Relaxed structures from a DFT study of Cu on Si's site in Si2N2O (Cmc21)

They can include metastable forms and reference structures, such as a clean host or a free molecule. Learned potentials proposed many of the starting structures, and made any amorphous part.

A periodic cell (CuN64O32Si63, charge -3), relaxed in HSE06:
160
Lattice="4.4423 8.2515 -9.7118 -4.4423 -8.2515 -9.7118 -13.327 -2.7505 0" pbc="T T T"
N -1.968 -0.678 -18.626
Si -11.75 -3.596 -16.983
Si -10.456 -0.837 -16.997
Si -7.305 -0.804 -17.004
Si -1.576 -0.818 -16.986
O -13.326 -3.89 -16.731
O -8.878 -1.125 -16.749
N -6.368 -2.029 -16.259
N -11.359 -2.087 -16.23
N -2.478 -2.076 -16.221
N -6.934 0.701 -16.243
N -1.962 0.682 -16.218
Si -7.338 -4.685 -14.594
Si -11.746 -1.941 -14.561
Si -6.016 -1.928 -14.572
Si -2.869 -1.921 -14.559
Si -10.469 0.822 -14.572
Si -7.313 0.841 -14.575
Si -1.568 0.829 -14.561
Si -10.437 -4.684 -14.546
O -8.904 -4.227 -14.397
O -8.893 1.148 -14.352
O -4.437 -1.584 -14.338
O 0.008 1.15 -14.332
N -10.821 -6.183 -13.788
N -11.402 -3.447 -13.807
N -6.39 -3.419 -13.837
N -2.482 -3.424 -13.805
N -10.822 -0.692 -13.813
N -6.927 -0.657 -13.822
N -1.945 -0.677 -13.798
N -6.398 2.089 -13.812
N -2.473 2.077 -13.795
Cu -7.32 -6.334 -12.211
Si -10.464 -6.419 -12.074
Si -11.743 -3.601 -12.13
Si -6.059 -3.562 -12.134
Si -2.89 -3.588 -12.14
Si -10.442 -0.831 -12.14
Si -7.283 -0.798 -12.142
Si -1.573 -0.831 -12.126
Si -6.007 1.943 -12.141
Si -2.862 1.928 -12.129
Si -1.587 4.698 -12.129
Si 1.567 4.684 -12.138
O -13.328 -3.882 -11.884
O -4.451 -3.871 -11.929
O -8.864 -1.117 -11.902
O -4.436 1.592 -11.918
O -0.014 4.372 -11.893
O -9.121 -6.995 -11.58
N -15.288 -7.59 -11.377
N -11.676 -7.535 -11.414
N -10.84 -4.835 -11.381
N -11.36 -2.078 -11.389
N -2.491 -2.082 -11.38
N -6.298 -1.966 -11.409
N -10.849 0.67 -11.386
N -6.955 0.727 -11.389
N -1.953 0.679 -11.374
N -2.497 3.438 -11.376
N -6.326 3.456 -11.384
N 1.968 6.165 -11.389
N -7.028 -4.591 -11.338
Si -16.235 -10.196 -9.682
Si -14.933 -7.443 -9.699
Si -11.832 -7.411 -9.72
Si -5.976 -7.43 -9.736
Si -10.435 -4.703 -9.723
Si -7.321 -4.674 -9.746
Si -11.742 -1.935 -9.719
Si -6.019 -1.921 -9.717
Si -2.884 -1.936 -9.712
Si -10.47 0.839 -9.716
Si -7.315 0.841 -9.712
Si -1.57 0.819 -9.699
Si -5.991 3.579 -9.705
Si -2.849 3.578 -9.692
Si -1.571 6.364 -9.735
Si 1.584 6.362 -9.73
O 0.01 1.135 -9.491
O -8.893 1.151 -9.475
O 0 6.651 -9.49
O -13.389 -7.097 -9.363
O -4.442 -1.59 -9.443
O -4.423 3.895 -9.448
O -4.421 -7.12 -9.255
O -8.898 -4.409 -9.343
N -15.264 -8.962 -8.959
N -11.398 -8.915 -8.969
N -10.899 -6.181 -8.953
N -2.547 -3.455 -8.96
N -11.361 -3.432 -8.967
N -10.84 -0.674 -8.96
N -6.936 -0.661 -8.954
N -1.924 -0.713 -8.981
N -6.388 2.075 -8.954
N -1.929 4.849 -8.989
N 1.944 4.833 -8.959
N -6.882 -6.166 -8.95
N -6.428 -3.39 -8.919
N -2.476 2.069 -8.95
N -6.923 4.801 -8.944
Si -10.45 -6.321 -7.307
Si -7.297 -6.321 -7.313
Si -11.742 -3.587 -7.302
Si -6.038 -3.561 -7.279
Si -2.896 -3.581 -7.279
Si -10.47 -0.824 -7.288
Si -7.314 -0.819 -7.282
Si -1.548 -0.848 -7.304
Si -5.995 1.917 -7.278
Si -1.581 4.708 -7.31
Si 1.568 4.687 -7.289
Si -2.839 1.934 -7.243
O -8.879 -6.646 -7.071
O -13.303 -3.961 -7.078
O -8.894 -1.128 -7.052
O -4.427 1.584 -7.083
O -0.005 4.381 -7.059
O -4.464 -3.884 -7.014
N -1.876 0.658 -6.6
N -2.547 3.511 -6.612
N -15.3 -7.586 -6.531
N -10.807 -4.812 -6.533
N -6.935 -4.821 -6.514
N -11.388 -2.073 -6.539
N -6.412 -2.06 -6.505
N -2.488 -2.082 -6.539
N -10.852 0.68 -6.529
N -6.928 0.681 -6.521
N -6.4 3.409 -6.515
Si -10.445 -4.661 -4.863
Si -7.298 -4.675 -4.851
Si -11.788 -1.923 -4.864
Si -2.856 -1.916 -4.854
Si -10.465 0.827 -4.856
Si -1.624 0.833 -4.87
Si -6.021 -1.907 -4.839
Si -7.299 0.844 -4.841
O -8.871 -4.373 -4.603
O -4.443 -1.618 -4.634
O -8.89 1.139 -4.64
O -0.018 1.117 -4.628
N -2.642 2.022 -4.431
N -2.518 -3.452 -4.107
N -11.336 -3.408 -4.104
N -6.398 -3.422 -4.089
N -10.873 -0.671 -4.101
N -6.967 -0.679 -4.09
N -1.906 -0.72 -4.127
Si -11.769 -3.613 -2.444
Si -10.521 -0.862 -2.425
Si -7.406 -0.821 -2.426
Si -1.503 -0.83 -2.43
O -13.276 -4.152 -2.328
O -8.963 -1.276 -2.229
N -11.476 -2.088 -1.663
N -6.426 -2.041 -1.682
N -1.634 0.584 -1.629

A periodic cell (CuN64O32Si63, net moment 3 μB), relaxed in HSE06:
160
Lattice="4.4423 8.2515 -9.7118 -4.4423 -8.2515 -9.7118 -13.327 -2.7505 0" pbc="T T T"
N -1.955 -0.681 -18.67
Si -11.76 -3.579 -17
Si -10.449 -0.829 -17.002
Si -7.309 -0.83 -16.995
Si -1.578 -0.824 -16.999
O -13.333 -3.893 -16.759
O -8.88 -1.159 -16.764
N -11.383 -2.065 -16.253
N -6.387 -2.074 -16.239
N -2.497 -2.072 -16.243
N -6.929 0.67 -16.225
N -1.959 0.68 -16.244
Si -10.468 -4.684 -14.576
Si -7.325 -4.671 -14.563
Si -11.764 -1.919 -14.584
Si -6.016 -1.929 -14.565
Si -2.872 -1.923 -14.572
Si -10.446 0.826 -14.57
Si -7.307 0.819 -14.558
Si -1.579 0.831 -14.576
O -8.897 -4.347 -14.336
O -4.443 -1.612 -14.328
O -8.877 1.143 -14.311
O -0.008 1.16 -14.339
N -10.809 -6.218 -13.86
N -11.407 -3.433 -13.843
N -6.401 -3.431 -13.807
N -2.492 -3.429 -13.814
N -10.833 -0.682 -13.822
N -6.932 -0.686 -13.804
N -1.954 -0.677 -13.817
N -6.39 2.069 -13.806
N -2.503 2.07 -13.816
Si -10.47 -6.354 -12.172
Si -11.776 -3.586 -12.169
Si -10.45 -0.832 -12.155
Si -7.33 -6.322 -12.123
Si -6.024 -3.587 -12.134
Si -2.877 -3.582 -12.144
Si -7.307 -0.84 -12.133
Si -1.591 -0.823 -12.145
Si -6.025 1.92 -12.134
Si -2.885 1.927 -12.147
Si -1.569 4.665 -12.144
Si 1.575 4.67 -12.144
O -8.896 -6.675 -11.913
O -13.349 -3.858 -11.886
O -4.447 -3.907 -11.912
O -8.883 -1.157 -11.905
O -4.453 1.613 -11.898
O 0.004 4.344 -11.902
N -10.869 -4.848 -11.517
N -15.284 -7.574 -11.383
N -11.395 -7.593 -11.404
N -6.953 -4.815 -11.364
N -11.391 -2.066 -11.404
N -6.376 -2.074 -11.378
N -2.491 -2.079 -11.387
N -10.827 0.674 -11.386
N -6.939 0.671 -11.382
N -1.983 0.677 -11.386
N -6.404 3.426 -11.381
N -2.494 3.426 -11.384
N 1.946 6.177 -11.385
Si -11.789 -1.849 -9.758
Si -16.202 -10.177 -9.711
Si -14.915 -7.421 -9.713
Si -11.778 -7.444 -9.737
Si -6.019 -7.422 -9.711
Cu -10.308 -4.644 -9.743
Si -7.251 -4.624 -9.664
Si -5.963 -1.919 -9.714
Si -2.86 -1.914 -9.716
Si -10.443 0.835 -9.718
Si -7.302 0.81 -9.709
Si -1.605 0.831 -9.721
Si -6.021 3.573 -9.711
Si -2.879 3.579 -9.715
Si -1.576 6.319 -9.718
Si 1.57 6.327 -9.714
O -13.342 -7.099 -9.483
O -4.445 -7.11 -9.471
O -4.409 -1.507 -9.496
O -8.875 1.132 -9.464
O -0.027 1.165 -9.503
O -4.449 3.901 -9.48
O -0.004 6.635 -9.473
O -8.68 -4.081 -9.199
N -15.279 -8.93 -8.959
N -11.39 -8.945 -8.964
N -10.819 -6.269 -8.951
N -6.93 -6.178 -8.957
N -6.183 -3.451 -8.968
N -2.51 -3.425 -8.952
N -10.841 -0.676 -8.953
N -6.93 -0.703 -8.963
N -1.929 -0.678 -8.957
N -6.385 2.06 -8.96
N -2.51 2.071 -8.952
N -6.941 4.818 -8.959
N -1.953 4.815 -8.956
N 1.954 4.818 -8.958
N -11.394 -3.343 -8.903
Si -10.457 -6.336 -7.279
Si -7.312 -6.316 -7.292
Si -5.958 -3.583 -7.276
Si -2.849 -3.575 -7.271
Si -10.455 -0.823 -7.275
Si -7.31 -0.848 -7.296
Si -1.582 -0.816 -7.283
Si -6.02 1.916 -7.286
Si -2.879 1.927 -7.278
Si -1.575 4.67 -7.284
Si 1.571 4.674 -7.286
Si -11.765 -3.575 -7.209
O -13.331 -3.904 -7.066
O -8.888 -1.153 -7.053
O -0.001 4.347 -7.054
O -8.883 -6.629 -7.028
O -4.402 -3.902 -6.951
O -4.447 1.599 -7.037
N -15.24 -7.566 -6.534
N -10.846 -4.829 -6.515
N -6.906 -4.82 -6.532
N -11.373 -2.063 -6.504
N -6.381 -2.079 -6.534
N -2.481 -2.063 -6.523
N -10.836 0.68 -6.527
N -6.946 0.665 -6.549
N -1.946 0.688 -6.523
N -6.398 3.426 -6.539
N -2.498 3.431 -6.524
Si -7.304 -4.674 -4.868
Si -6.012 -1.932 -4.862
Si -2.869 -1.922 -4.853
Si -10.456 0.831 -4.854
Si -7.314 0.809 -4.878
Si -10.45 -4.678 -4.844
Si -11.756 -1.916 -4.831
Si -1.581 0.836 -4.845
O -8.879 -4.351 -4.63
O -4.441 -1.607 -4.617
O -8.883 1.14 -4.625
O -0.004 1.145 -4.61
N -11.377 -3.432 -4.094
N -6.385 -3.437 -4.102
N -2.486 -3.431 -4.102
N -10.836 -0.673 -4.091
N -6.949 -0.699 -4.115
N -1.953 -0.676 -4.097
N -2.5 2.078 -4.088
Si -11.763 -3.581 -2.422
Si -10.46 -0.83 -2.421
Si -7.321 -0.846 -2.443
Si -1.58 -0.823 -2.425
O -13.335 -3.898 -2.19
O -8.892 -1.167 -2.191
N -11.386 -2.073 -1.671
N -6.392 -2.081 -1.678
N -1.954 0.682 -1.67

A periodic cell (CuN64O32Si63, charge -1, net moment 2 μB), relaxed in HSE06:
160
Lattice="4.4423 8.2515 -9.7118 -4.4423 -8.2515 -9.7118 -13.327 -2.7505 0" pbc="T T T"
N -1.951 -0.681 -18.67
Si -11.754 -3.573 -16.999
Si -10.444 -0.823 -17
Si -7.303 -0.824 -16.999
Si -1.575 -0.824 -16.998
O -13.328 -3.891 -16.765
O -8.876 -1.154 -16.757
N -11.382 -2.058 -16.254
N -6.388 -2.075 -16.239
N -2.49 -2.075 -16.244
N -6.914 0.67 -16.23
N -1.951 0.679 -16.243
Si -10.47 -4.682 -14.571
Si -7.324 -4.669 -14.561
Si -11.761 -1.918 -14.581
Si -6.016 -1.927 -14.565
Si -2.868 -1.926 -14.573
Si -10.44 0.826 -14.567
Si -7.297 0.824 -14.568
Si -1.577 0.832 -14.575
O -8.897 -4.346 -14.34
O -4.441 -1.619 -14.332
O -8.87 1.14 -14.316
O -0.006 1.164 -14.342
N -10.805 -6.221 -13.866
N -11.408 -3.43 -13.848
N -6.404 -3.427 -13.802
N -2.486 -3.43 -13.814
N -10.831 -0.68 -13.819
N -6.923 -0.68 -13.804
N -1.96 -0.674 -13.818
N -6.388 2.075 -13.81
N -2.5 2.071 -13.814
Si -10.472 -6.34 -12.171
Si -11.766 -3.585 -12.161
Si -7.33 -6.314 -12.117
Si -6.024 -3.582 -12.127
Si -2.871 -3.579 -12.143
Si -10.456 -0.838 -12.143
Si -7.304 -0.834 -12.134
Si -1.586 -0.819 -12.146
Si -6.023 1.927 -12.141
Si -2.879 1.925 -12.144
Si -1.566 4.666 -12.144
Si 1.583 4.672 -12.144
O -8.894 -6.672 -11.918
O -13.347 -3.856 -11.914
O -4.444 -3.903 -11.915
O -8.878 -1.15 -11.91
O -4.451 1.62 -11.899
O 0.009 4.353 -11.911
N -10.872 -4.847 -11.525
N -15.282 -7.574 -11.384
N -11.387 -7.592 -11.406
N -6.955 -4.807 -11.352
N -11.383 -2.07 -11.4
N -6.366 -2.065 -11.377
N -2.484 -2.076 -11.384
N -10.82 0.681 -11.391
N -6.934 0.678 -11.383
N -1.983 0.675 -11.38
N -6.403 3.43 -11.381
N -2.487 3.426 -11.383
N 1.949 6.182 -11.386
Cu -10.31 -4.636 -9.753
Si -16.19 -10.174 -9.712
Si -14.899 -7.417 -9.715
Si -11.752 -7.427 -9.73
Si -6.01 -7.422 -9.709
Si -11.776 -1.925 -9.723
Si -5.945 -1.912 -9.712
Si -2.834 -1.9 -9.708
Si -10.452 0.82 -9.714
Si -7.306 0.814 -9.711
Si -1.565 0.846 -9.718
Si -6.017 3.574 -9.713
Si -2.872 3.574 -9.713
Si -1.578 6.321 -9.717
Si 1.572 6.327 -9.714
Si -7.25 -4.624 -9.643
O -13.329 -7.106 -9.491
O -4.433 -7.117 -9.474
O -4.389 -1.497 -9.493
O -8.877 1.136 -9.471
O -0.015 1.255 -9.533
O -4.445 3.901 -9.485
O -0.003 6.636 -9.477
O -8.672 -4.142 -9.13
N -11.397 -8.952 -8.968
N -15.273 -8.925 -8.958
N -10.788 -6.278 -8.951
N -6.169 -3.444 -8.97
N -2.495 -3.42 -8.952
N -10.837 -0.677 -8.963
N -6.919 -0.698 -8.965
N -6.387 2.065 -8.96
N -2.514 2.067 -8.952
N -6.93 4.822 -8.957
N -1.948 4.813 -8.956
N 1.956 4.821 -8.96
N -6.903 -6.179 -8.948
N -11.506 -3.392 -8.936
N -1.888 -0.671 -8.95
Si -10.442 -6.323 -7.295
Si -7.307 -6.314 -7.288
Si -11.761 -3.577 -7.289
Si -5.95 -3.58 -7.276
Si -2.84 -3.567 -7.272
Si -10.458 -0.842 -7.295
Si -7.31 -0.847 -7.299
Si -1.55 -0.811 -7.266
Si -6.021 1.919 -7.286
Si -2.878 1.927 -7.279
Si -1.572 4.671 -7.283
Si 1.578 4.667 -7.29
O -8.882 -1.15 -7.053
O 0.003 4.353 -7.05
O -8.869 -6.629 -7.002
O -4.393 -3.9 -6.955
O -4.449 1.606 -7.038
O -13.328 -3.882 -6.945
N -6.944 0.666 -6.551
N -15.235 -7.561 -6.532
N -10.846 -4.826 -6.528
N -6.889 -4.819 -6.527
N -11.372 -2.068 -6.512
N -6.374 -2.076 -6.535
N -2.486 -2.054 -6.526
N -10.831 0.674 -6.533
N -1.954 0.694 -6.517
N -6.396 3.43 -6.539
N -2.497 3.433 -6.522
Si -10.457 -4.673 -4.869
Si -7.307 -4.673 -4.869
Si -11.756 -1.923 -4.854
Si -6.011 -1.932 -4.861
Si -2.865 -1.919 -4.856
Si -10.456 0.823 -4.862
Si -7.312 0.809 -4.879
Si -1.578 0.841 -4.844
O -8.88 -4.353 -4.636
O -4.44 -1.611 -4.613
O -8.882 1.135 -4.628
O -0.003 1.147 -4.603
N -11.372 -3.429 -4.096
N -6.387 -3.436 -4.101
N -2.477 -3.426 -4.103
N -10.841 -0.676 -4.096
N -6.946 -0.699 -4.115
N -1.958 -0.669 -4.094
N -2.494 2.085 -4.082
Si -11.757 -3.576 -2.43
Si -10.459 -0.828 -2.429
Si -7.317 -0.84 -2.44
Si -1.579 -0.817 -2.425
O -13.332 -3.889 -2.192
O -8.89 -1.164 -2.199
N -11.377 -2.071 -1.671
N -6.393 -2.082 -1.678
N -1.95 0.688 -1.666

A periodic cell (CuN64O32Si63, charge -2, net moment 1 μB), relaxed in HSE06:
160
Lattice="4.4423 8.2515 -9.7118 -4.4423 -8.2515 -9.7118 -13.327 -2.7505 0" pbc="T T T"
N -1.962 -0.685 -18.637
Si -11.748 -3.594 -16.982
Si -10.46 -0.833 -16.999
Si -7.31 -0.812 -17.003
Si -1.572 -0.823 -16.992
O -8.884 -1.13 -16.755
O -13.323 -3.895 -16.736
N -6.376 -2.041 -16.257
N -11.361 -2.084 -16.233
N -2.479 -2.076 -16.228
N -6.935 0.694 -16.244
N -1.956 0.683 -16.233
Si -7.293 -4.67 -14.595
Si -11.743 -1.938 -14.564
Si -6.013 -1.91 -14.575
Si -2.871 -1.921 -14.566
Si -10.468 0.827 -14.575
Si -7.316 0.843 -14.576
Si -1.567 0.826 -14.572
Si -10.431 -4.689 -14.541
O -8.875 -4.31 -14.366
O -4.438 -1.576 -14.344
O 0.01 1.137 -14.334
O -8.894 1.154 -14.35
N -10.809 -6.194 -13.773
N -11.379 -3.442 -13.805
N -6.39 -3.399 -13.834
N -2.494 -3.427 -13.807
N -10.825 -0.686 -13.815
N -6.932 -0.655 -13.821
N -1.949 -0.678 -13.809
N -6.395 2.084 -13.813
N -2.47 2.074 -13.806
Cu -7.497 -6.371 -12.215
Si -10.509 -6.384 -12.055
Si -11.757 -3.582 -12.134
Si -6.062 -3.565 -12.138
Si -2.898 -3.586 -12.14
Si -10.446 -0.829 -12.142
Si -7.293 -0.802 -12.143
Si -1.582 -0.829 -12.137
Si -6.007 1.937 -12.142
Si -2.863 1.928 -12.141
Si -1.581 4.69 -12.139
Si 1.568 4.676 -12.143
O -13.337 -3.88 -11.901
O -4.463 -3.882 -11.918
O -8.87 -1.126 -11.904
O -4.436 1.594 -11.922
O -0.011 4.363 -11.899
O -9.124 -6.872 -11.498
N -15.292 -7.585 -11.38
N -11.632 -7.552 -11.403
N -10.87 -4.821 -11.371
N -7.05 -4.648 -11.382
N -11.37 -2.069 -11.388
N -2.501 -2.078 -11.384
N -6.326 -1.993 -11.403
N -10.842 0.672 -11.388
N -6.948 0.716 -11.386
N -1.954 0.68 -11.382
N -6.339 3.447 -11.381
N -2.498 3.438 -11.386
N 1.966 6.159 -11.391
Si -7.331 -4.671 -9.756
Si -16.231 -10.195 -9.691
Si -14.937 -7.439 -9.702
Si -11.828 -7.419 -9.709
Si -5.999 -7.439 -9.745
Si -10.452 -4.692 -9.714
Si -11.746 -1.927 -9.716
Si -6.018 -1.917 -9.719
Si -2.883 -1.928 -9.713
Si -10.464 0.838 -9.718
Si -7.313 0.841 -9.711
Si -1.569 0.821 -9.711
Si -5.995 3.578 -9.705
Si -2.854 3.581 -9.707
Si 1.581 6.349 -9.729
Si -1.571 6.354 -9.732
O 0.006 1.145 -9.488
O -8.889 1.154 -9.475
O -4.426 3.897 -9.453
O 0 6.65 -9.493
O -13.387 -7.106 -9.379
O -8.905 -4.39 -9.375
O -4.444 -1.587 -9.449
O -4.437 -7.129 -9.327
N -15.281 -8.954 -8.958
N -11.395 -8.923 -8.966
N -10.898 -6.18 -8.953
N -6.906 -6.171 -8.971
N -11.374 -3.428 -8.962
N -2.539 -3.444 -8.961
N -10.834 -0.674 -8.961
N -6.933 -0.662 -8.954
N -1.932 -0.699 -8.974
N -2.481 2.07 -8.964
N -1.932 4.84 -8.983
N 1.944 4.827 -8.96
N -6.419 -3.405 -8.947
N -6.384 2.074 -8.949
N -6.924 4.805 -8.943
Si -10.455 -6.325 -7.304
Si -7.302 -6.325 -7.322
Si -11.744 -3.582 -7.295
Si -6.034 -3.569 -7.295
Si -2.891 -3.577 -7.283
Si -10.457 -0.821 -7.29
Si -7.306 -0.817 -7.282
Si -1.557 -0.836 -7.297
Si -5.996 1.921 -7.275
Si -2.845 1.934 -7.275
Si -1.574 4.7 -7.307
Si 1.573 4.683 -7.29
O -8.882 -6.647 -7.076
O -13.312 -3.926 -7.062
O -4.424 1.596 -7.062
O -0.001 4.375 -7.055
O -4.46 -3.885 -7.031
O -8.883 -1.122 -7.05
N -1.904 0.674 -6.574
N -2.525 3.485 -6.594
N -15.297 -7.58 -6.533
N -10.816 -4.818 -6.533
N -6.932 -4.825 -6.531
N -11.362 -2.076 -6.538
N -6.405 -2.066 -6.518
N -2.492 -2.074 -6.538
N -10.842 0.681 -6.528
N -6.918 0.681 -6.514
N -6.392 3.413 -6.507
Si -10.438 -4.67 -4.865
Si -7.293 -4.679 -4.864
Si -11.742 -1.931 -4.865
Si -2.862 -1.912 -4.857
Si -10.459 0.832 -4.855
Si -1.571 0.833 -4.87
Si -6.02 -1.913 -4.85
Si -7.3 0.838 -4.838
O -8.865 -4.377 -4.619
O -4.445 -1.603 -4.631
O 0.023 1.092 -4.64
O -8.883 1.155 -4.633
N -2.461 2.092 -4.283
N -11.319 -3.416 -4.099
N -6.391 -3.427 -4.1
N -2.515 -3.442 -4.11
N -10.848 -0.671 -4.101
N -6.965 -0.685 -4.092
N -1.924 -0.698 -4.122
Si -11.757 -3.607 -2.443
Si -10.509 -0.854 -2.424
Si -7.395 -0.834 -2.428
Si -1.52 -0.836 -2.43
O -13.284 -4.092 -2.302
O -8.951 -1.259 -2.212
N -11.457 -2.084 -1.667
N -6.416 -2.05 -1.684
N -1.76 0.59 -1.648
